Computed values

Calculations on hydroxylated wurtzite ZnO(0001) with 5.6 bridging OH per nm², after replacing 3.7 OH per nm² by Br (1.08 nm² surface cell) with r2SCAN+rVV10 (remark: the polar slab has an unscreened field) yield a mean Bader charge of added Br bonded to 2 Zn of -0.59 e and a mean Br-Zn bond distance for added Br coordinated to 2 Zn of 2.564 Å. With r2SCAN+rVV10, we obtain for hydroxylated α-Al2O3(0001) with 15.3 × 10¹⁴ bridging OH cm⁻² and 2.9 × 10¹⁴ adsorbed HF cm⁻² (1.37 nm² surface cell) (remark: a rebuilt layer, which a real surface needn't reach) a mean Bader charge of added H bonded to 1 O of 0.61 e and a mean H-O bond distance for added H coordinated to 1 O of 0.977 Å. Calculations on initially bare C-type (bixbyite) In2O3(111) after HF adsorption to a surface coverage of 10.1 per square nanometer (1.78 nm² surface cell) with r2SCAN+rVV10 (remark: a rebuilt layer, which a real surface needn't reach) yield a mean Bader charge of added H bonded to 1 O of 0.64 e and a mean H-O bond distance for added H coordinated to 1 O of 0.982 Å. Calculations on OH-terminated a-SiO2 (rearranged) after substitution of Cl for 2.8 OH per nm² (1.45 nm² surface cell) with r2SCAN+rVV10 (remark: a rebuilt layer, which a real surface needn't reach; one patch of a glass that a learned potential made) yield a mean Bader charge of added Cl bonded to 1 Si of -0.78 e and a mean Cl-Si bond distance for added Cl coordinated to 1 Si of 2.013 Å.